the gas-phase formation of Ti(CH₃)₂Cl₂ and Al(CH₃)₂Cl from Ti(CH₃)Cl₃ and Al(CH₃)₃ via ligand exchange was studied in ωB97M-V//ωB97X-D3(BJ) (remark: not checked against measurements), where its enthalpy change of the reaction at 298 K equals -2.1 kJ mol⁻¹, its Gibbs free energy of reaction at 100 °C and 1 bar equals -8.3 kJ mol⁻¹, its Gibbs free energy of reaction at 200 °C and 1 bar equals -10.3 kJ mol⁻¹, its Gibbs free energy of reaction at 300 °C and 1 bar equals -12.2 kJ mol⁻¹ and its Gibbs free energy of reaction at 400 °C and 1 bar equals -14.3 kJ mol⁻¹.
AcOH adsorbed on the bare AlN(101̄0) surface (coverage 1.08 per nm², reacted: split into C2H3O2 (on Al) and H (on N), 1 O-H bond opened) was studied in HSE06-D3//r2SCAN+rVV10 (remark: not checked against measurements; other products may be lower), where its energy of reactive adsorption from the gas phase, negative for exothermic adsorption equals -4.72 eV.
Within CCSD(T)//PBE0-D3(BJ), the gas-phase reaction MoF2(OH)3 → MoF(OH)3 + F is found to have a bond dissociation enthalpy at 298 K of 432.6 kJ mol⁻¹.
Within HSE06 on r2SCAN geometries, a Ga atom (bonded to 6 O; 3.71 Å from the defect) at interstitial H (charge -1; as H on metal; nearest metals Ga at 1.6 Å, Ga at 2.9 Å, Ga at 3.1 Å, In at 3.2 Å and In at 3.2 Å) in amorphous In-Ga-Zn oxide (In:Ga:Zn = 1:4:1) (remark: such values missed their lab check; a learned potential made the glass; usually not the lowest form at this charge; includes a lasting rearrangement of the glass) is found to have a nuclear quadrupole coupling constant C_Q of ⁷¹Ga of -20.6 MHz.
the appearance of O⁺ from gaseous NCO under electron impact (co-products: CN + 2 e⁻) (parent molecule: the neutral radical of the isocyanato ligand) was studied in PBE0-D3(BJ)//ωB97X-D3(BJ) (remark: not checked against measurements), where its 0 K thermochemical threshold energy equals 20.01 eV.
The reaction OH* + aniline → NHPh* + H2O on hydroxylated monoclinic HfO2(-111), with 2.3 terminal OH and 2.3 bridging OH per nm² (1.31 nm² cell) was studied in HSE06-D3(BJ)//r2SCAN+rVV10 (remark: not checked against measurements), where its ΔE_rxn (separated reactants → adsorbed products) equals -1.07 eV, its ΔE_r for non-interacting reactants going to non-interacting products equals 0.02 eV and its E_des of the gaseous product equals 1.09 eV.
gaseous Co(OH)2⁺ (quintet, cation of: dihydroxocobalt) was studied in ωB97X-D3(BJ), where its Co–O interatomic distance (central atom to ligand) equals 1.680 Å and its angle between two Co–O bonds equals 179 deg.
an isolated system of one neutral oxygen atom and one neutral argon atom (lowest electronic state found, head-on collision, by centre-of-mass energy) was studied in scalar-relativistic CCSD(T) (remark: not checked against measurements), where its classical turning point at 1 eV equals 2.022 Å, its classical turning point at 3 eV equals 1.430 Å, its classical turning point at 10 eV equals 1.157 Å, its classical turning point at 30 eV equals 0.958 Å, its classical turning point at 100 eV equals 0.748 Å and its classical turning point at 300 eV equals 0.555 Å.
ZrO₂ (polar orthorhombic, No. 29) doped with Sc and Ta on 3.12% and 3.12% of the cation sites respectively (stress-free, one quasi-random Zr30ScTaO64 cell, uniform polarization reversal with oxygen crossing the cation planes, through Pbcm) was studied in GGA-PBEsol (remark: the same calculation in r2SCAN+rVV10 missed its lab check; real films switch at far lower fields), where its forward-switching intrinsic E_c, from the steepest gradient of the energy–polarization path equals 14.5 MV/cm and its intrinsic coercive field for backward switching, from the steepest slope of the energy path equals 14.5 MV/cm.
the Ru(CO)₃(OH₂) + CO dissociation channel of the isolated Ru(CO)₄(OH₂) molecule was studied in PBE0-D3(BJ)//ωB97X-D3(BJ) (remark: not checked against measurements), where its bond strength (BDE, 0 K) equals 1.16 eV.
Within PBEsol (partly with r2SCAN force constants) + T-matrix and Boltzmann transport, a Ru_Ga center in cubic gallium arsenide (charge +1, no free-carrier scattering) (remark: the same calculation in r2SCAN missed its lab check on dopants that give free carriers; the defect's scattering is probably a little low; from a small supercell, whose images affect the defect strongly) is found to have a defect density threshold for 10% suppression of κ_ph at T = 300 K of 4.6e+19 per cm³ and a defect density threshold for 50% suppression of κ_ph at T = 300 K of 7.5e+20 per cm³.
Within PBE0-D3(BJ)//ωB97X-D3(BJ), gaseous MgCp(SH) (name: (cyclopentadienyl)(sulfanyl)magnesium) (remark: not checked against measurements) is found to have a VIE of 8.54 eV, an adiabatic ionization potential of 8.47 eV, an electron affinity (adiabatic) of 0.35 eV and a VDE of the anion of 1.04 eV.
Within LAK + Boltzmann transport with a constant mean free path, PdLi (P6̄m2) (r2SCAN structure) (remark: the same calculation in r2SCAN missed its lab check; so anisotropic that a polycrystal's value can lie far from the mean) is found to have a normal Hall coefficient at 295 K (low field along a, negative for n-type conduction) of -2.30 ×10⁻¹⁰ m³/C, an ordinary Hall resistivity per unit field ρ_H/B at 295 K for weak B along c (negative for electron-like conduction) of -1.43 ×10⁻¹⁰ m³/C and an ordinary R_H at 295 K (low-field limit, directional average, negative if electron-like) of -2.01 ×10⁻¹⁰ m³/C.
interstitial O near the interface of amorphous SiO2 on amorphous InGaZnO4 (1.7 Å into the amorphous InGaZnO4 from interface 2, bonded to 1 O at charge +2, bonded to 1 Ga + 1 In + 1 Zn at charge -2, Fermi level at the VBM of amorphous InGaZnO4, against O2 molecules) was studied in r²SCAN (remark: one site in one model; not checked against measurements), where its E^f (q = +1) equals 0.64 eV and its E^f (q = 0) equals 0.87 eV.
Within r2SCAN+rVV10, WF₆ on O-capped TiN(111), one full O layer on the next layer's N sites (coverage 1.08 per nm², intact) (remark: not checked against measurements; an idealized termination) is found to have an energy of adsorption, negative when adsorption is favorable of -0.34 eV.
P21/c ZrO₂ with 6.25% of the cations replaced by In and 6.25% by Ta (stress-free, one quasi-random Zr28In2Ta2O64 cell) was studied in GGA-PBEsol (remark: not checked against measurements), where its total energy relative to the ferroelectric orthorhombic phase (Pca21) equals -45.7 meV per formula unit.
Within rev-vdW-DF2, the reaction MoO2Cl2* + Si* → MoO2Cl* + SiCl* on Si-terminated tetragonal MoSi2(112) (remark: the surface itself rearranges) is found to have a Mo-Cl bond length in the transition state (breaking bond) of 2.43 Å, a Cl-Si bond length in the transition state (forming bond) of 2.97 Å, an imaginary frequency of the transition state (magnitude, rigid slab) of 57 cm⁻¹, a q_ads(TS), net Bader charge of -1.92 e and a ΔE_ZPE‡ for the forward reaction of -0.02 eV.
An O atom (bonded to 2 In and 1 Zn; to 3 In without the defect; 1.48 Å from the defect) at interstitial H (charge -1; as a hydroxyl; nearest metals Zn at 2.5 Å, In at 2.6 Å, In at 2.7 Å, Zn at 2.8 Å and In at 2.8 Å) in amorphous In-Zn oxide (In:Zn = 1:1) was studied in LAK on r2SCAN geometries (remark: such values missed their lab check; a learned potential made the glass; it may ionize in a larger cell; metals trap two of the electrons, and in HSE06 such forms are almost never as stable as charge +1; includes a lasting rearrangement of the glass), where its C_Q(¹⁷O) equals 3.48 MHz.
Within GGA-PBEsol, polar orthorhombic Hf₀.₅Zr₀.₅O₂ (space group 29) with cation-site Be at 6.25% and compensating O vacancies on 3.12% of the O sublattice (stress-free, one quasi-random Hf15Zr15Be2O62 cell, single domain, axis 1 the long one and 3 along the polarization as counted from fluorite) (remark: not checked against measurements) is found to have a piezoelectric tensor component d33 of -0.5 pm/V, a piezoelectric tensor component d31 of -1.5 pm/V, a piezoelectric tensor component d32 of -1.9 pm/V, a piezoelectric tensor component d15 of 0.3 pm/V, a piezoelectric tensor component d24 of 11.7 pm/V and a clamped-film piezoelectric coefficient d33,f along c of -1.56 pm/V.
an isolated system of one neutral cadmium atom and one neutral iodine atom (lowest electronic state found) was studied in scalar-relativistic r2SCAN, where its highest occupied molecular orbital energy at a separation of 0.35 Å equals -6.08 eV, its highest occupied molecular orbital energy at a separation of 0.4 Å equals -6.14 eV, its highest occupied molecular orbital energy at a separation of 0.45 Å equals -5.60 eV, its highest occupied molecular orbital energy at a separation of 0.5 Å equals -4.23 eV, its highest occupied molecular orbital energy at a separation of 0.6 Å equals -4.54 eV and its highest occupied molecular orbital energy at a separation of 0.7 Å equals -3.18 eV.
Within RPBE, a 6-atom Au cluster on bare θ-TaN(0001), ending in Ta (unreacted with the surface) (remark: the same calculation in r2SCAN+rVV10 missed its lab check; a larger cell may hold a lower, longer shape) is found to have an energy of the heaped or upright form less the flat-lying form of 0.82 eV.
an N dangling bond (backed by two Si) near the interface of Si3N4 on Si(001) (1.6 Å into the amorphous Si3N4 from interface 2, total charge 0, reaction: N• + H2 → N-H + H) was studied in r2SCAN + transition-state theory with a kT/h prefactor (remark: one path at one site in one model; the bonds that change differ from those named; the released atom ends up bonded, not free; a carrier stays in the bands, so the reacting atoms have another charge; not checked against measurements), where its log10 of the ZPE-corrected forward rate constant in s⁻¹ at 125 °C equals 10.9, its log10 of the ZPE-corrected forward rate constant in s⁻¹ at 400 °C equals 11.9, its log10 of the backward rate constant in s⁻¹, including ZPE correction, at 125 °C equals 7.6 and its log10 of the backward rate constant in s⁻¹, including ZPE correction, at 400 °C equals 10.0.
Within r2SCAN+rVV10, layered hexagonal (held flat) AlN with Sc on 25% of the cation sites (stress-free, one quasi-random Al36Sc12N48 cell) is found to have a cell volume per cation of 21.18 Å³ and an axial ratio c/a of 1.252.
Within PBE0-D3(BJ)/SMD//B3LYP-D4, the aqueous oxidation of the Si-Si bond of SiH3-SiH3 (a cluster model of silicon) by H2O2 with HF (3 further explicit waters, etchant at 1 mol/L, its parts already together, one-step oxidation) (remark: this method missed its lab check) is found to have a largest free energy barrier at 25 °C measured from the reactants or any preceding minimum of 117.1 kJ mol⁻¹ and a log10 of the per-bond transition state theory rate in s⁻¹ at 25 °C with 1 M preformed etchant complex of -7.7.
Within GGA-PBEsol, the band of the bend of SiH bonded to three Si (4 modes per cell) at the reacting site after the step Si-H* + RuCp2 → Si-Ru(C5H5)* + CpH on H-terminated Si(100)-(2×1) (one H per dimer atom) (1.2 nm² cell) (remark: the product may have lower forms) is found to have a harmonic band position averaged over modes with intensities as weights of 590 cm⁻¹.
Within LAK on r2SCAN geometries, an O atom (bonded to 3 Ga; 2.85 Å from the defect) at an O vacancy (charge 0; the missing O was bonded to 3 Ga; nearest metals Ga at 1.5 Å, Ga at 1.7 Å, Ga at 2.2 Å, Ga at 3.3 Å and Ga at 3.5 Å) in amorphous Ga2O3 (remark: such values missed their lab check; a learned potential made the glass) is found to have a C_Q(¹⁷O) of 4.11 MHz.
Within HSE, silicon dangling bond with two Si neighbors and one O neighbor, near the interface of a HfO₂/SiO₂ bilayer on Si(001) (0.6 Å into the Si from interface 1, the upper (001) face of Si against SiO2, total charge 0, reaction: Si-H + H2O → Si-OH + H2) (remark: one path at one site in one model; the products have a lower arrangement; not checked against measurements) is found to have an energy of the transition state relative to the final state of 1.48 eV.
Aniline adsorbed on bare tungsten(110) (1.13 nm² cell) was studied in transition-state theory on r2SCAN+rVV10, where its Arrhenius activation energy for molecular desorption (250 °C) equals 3.70 eV, its log10 of the desorption prefactor of the molecularly adsorbed species in s⁻¹ at 250 °C equals 19.5, its log10(k_des/s⁻¹) for molecular desorption at 150 °C equals -24.6, its log10(k_des/s⁻¹) for molecular desorption at 250 °C equals -16.1, its log10(k_des/s⁻¹) for molecular desorption at 350 °C equals -10.4 and its log10(k_des/s⁻¹) for molecular desorption at 450 °C equals -6.3.
Within r²SCAN, C on Si's site next to F on O's site in alpha-quartz SiO2 (P3221) (charge +1, C1 symmetry, local vibrational mode: the 2nd highest of 4) (remark: its lab check passed, but had no case like this) is found to have a wave number within the harmonic approximation of 1506 cm⁻¹ and a harmonic wavenumber ν̃ with the defect's carbon-12 atom replaced by carbon-13 of 1467 cm⁻¹.
A Cl_O center in rutile germanium dioxide (P4₂/mnm) was studied in r²SCAN, where its chlorine Bader net charge at a total defect charge of +1 equals -0.57 e.
Within optB88-vdW//r2SCAN+rVV10, the reaction Mo(CO)6 → Mo(CO)5* + CO* at a full inhibitor layer of ethanethiol (bound by EtSH → C2H5S* + ½ H2; 5.9 per nm²), less one molecule per cell, on bare molybdenum(110) (1.54 nm² cell) (remark: not checked against measurements; from a constrained structure, not a true saddle; the inhibitors move aside, over an unknown barrier; the top may be a constrained point on the way into the layer) is found to have an apparent activation energy relative to the separated reactants of 0.99 eV and a TS energy on the inhibited surface relative to that on the uninhibited surface, each at its best site of 5.31 eV.
A15 Mo₃Ge ((110) top surface, current in that plane and perpendicular to [001], single crystal with fully diffuse surfaces) was studied in r2SCAN + a Boltzmann size-effect model (remark: not checked against measurements; its bulk resistivity comes from a calculation that missed its lab check), where its resistivity of a 5 nm wide square wire at 295 K equals 32.7 μΩ-cm, its resistivity of a 10 nm wide square wire at 295 K equals 23.6 μΩ-cm and its resistivity of a 20 nm wide square wire at 295 K equals 19.1 μΩ-cm.